Calculated properties

[TASK] H interstitial close to the Si(111)/SiO₂ interface, 2.5 Å into Si from interface 2, 2 Si bonds at q = +1, 1 Si bonds at q = -1 (remark: one site in one model; the same calculation in HSE06 missed its lab check): U_eff = E(q+1) + E(q−1) − 2E(q) at q = 0 = 0.03 eV
[DFT (PBEsol)] fluorite-type cobalt disilicide, scandium substitutional on cobalt (remark: not checked against measurements): V_rel = 14.6 Å^3, min. slope of formation energy vs. (001) in-plane biaxial tensile strain across orientational variants of the defect = -462 meV/%, (dE_f/dε_∥)_max over orientations, (001) biaxial strain, tension positive = 23 meV/%, strain sensitivity of the defect formation energy under [100] uniaxial tensile stress, signed minimum over orientations = -143 meV/%, rate of change of the formation energy with uniaxial-stress tensile strain along [100], highest value over orientations = 158 meV/%
[ωB97M-V/SMD//B3LYP-D4 with 12 explicit outer waters] aqueous [BiCl4(H2O)2]⁻, octahedral, singlet: total intrinsic atomic orbital (IAO) charge on the outer waters = -0.09 e
[HSE06-D3(BJ)//r2SCAN+rVV10] β-Si₃N₄(0001) surface with 6.0 NH₂ groups and 6.0 NH groups per nm², etch step (*N)2(*NH)Si(OH) + HF(g) + H2O(g) → (*N)2SiF(OH)···*NH2 + H2O(g) (HF adding across the Si-N back bond (to *NH), with H2O as the proton's relay), in-plane cell area of 1.50 nm² (remark: r2SCAN+rVV10 missed its lab check on barriers): ΔE‡ relative to the adsorbed reactants = 1.34 eV, saddle-point energy relative to the separated-reactant asymptote = 0.11 eV, Ea,rev (from an intermediate) = 0.71 eV
[HISS] substitutional N at the O site in a-InGaZnO with In:Ga:Zn = 3:1:1, O site originally coordinated by two Ga (1.85, 1.95 Å) and one In (2.16 Å), Fermi level at the CBM, referenced to ½N₂ and ½O₂ (remark: a learned potential made the glass; not checked against measurements, and a related check on crystals missed; a single hole may be bound too weakly; one site in one model): formation energy in charge state 0 = 4.37 eV
[HSE06 on r2SCAN+rVV10 geometries] Gd–Si co-doped polar o-phase HfO₂ (Pca2_1) with Gd on 6.25% and Si on 3.12% of cation sites, compensated by vacancies on 1.56% of O sites, unstressed, a single quasi-random Hf₂₉Gd₂SiO₆₃ supercell, uniform P reversal in which polar and spacer layers trade places (remark: not checked against measurements; includes an atom's hop to another site; the band's highest image may be no saddle; may be too low, as this method's own top may lie elsewhere; another path to the same state is lower): polarisation switching barrier = 46.3 meV per formula unit
[PBEsol + defect scattering theory] Ta (Im-3m), Co on Ta's site (remark: it's magnetic in only some functionals): specific residual resistivity (dilute limit) = 2.87 μΩ cm per at.%
[r2SCAN meta-GGA] monoclinic IGZO (P2/m), pair made of gallium on the zinc site and a nitrogen substitutional on oxygen, row-ordered Ga/Zn, charge state 0, at the O site coordinated by 2 Ga (1.89–1.90 Å) and 2 Zn (1.99–2.34 Å): mean Bader charge on 2 O atoms at 3.5 Å from the defect centre = -1.30 e, mean Bader charge on 2 O atoms at 3.9 Å from the defect centre = -1.31 e, Bader charge on a single O atom at 4.0 Å from the defect centre = -1.28 e, Bader charge on a single Zn atom at 4.1 Å from the defect centre = 1.33 e, mean Bader charge on 2 O atoms at 4.5 Å from the defect centre = -1.30 e
[HSE06 on r2SCAN geometries] amorphous indium-zinc oxide (1:1 In:Zn), O atom (bonded to 2 In and 2 Zn at 1.89 to 2.21 Å), pristine structure from quench run 2 (remark: such values missed their lab check; a learned potential made the glass): C_Q(¹⁷O) = -2.18 MHz
[HSE06 hybrid DFT] Ti_Mo in free-standing monolayer 2H-MoS₂ (remark: such values missed their lab check): donor level (+/0) above Ev = -0.02 eV, donor level (+/0) below Ec = 2.24 eV, ε(+1/0) vs. vacuum = -6.39 eV, acceptor level (0/−) above Ev = 0.91 eV, acceptor level (0/−) below Ec = 1.31 eV, ε(0/-1) vs. vacuum = -5.46 eV
[r2SCAN on r2SCAN+rVV10 geometries] bare C54-TiSi2(001), surface Ti atom (bonded to H and 8 Si; level with the adsorbate-free surface's top heavy atom) beside intact adsorbed trisilylamine, coverage 0.64 per nm² (remark: the thin slab distorts; the surface is metastable, as it has a lower form; at best metastable, as a reacted form is lower; a bond of the surface opens): ground-state QTAIM charge of Ti = 1.23 e, final-state partial charge on Ti from Bader analysis, including the charge of the core hole = 0.83 e
[ωB97M-V//ωB97X-D3(BJ)] gas-phase dissociation InCl3(PMe3)⁻ → InCl2(PMe3)⁻ + Cl (remark: not checked against measurements): dissociation energy at 0 K = 2.84 eV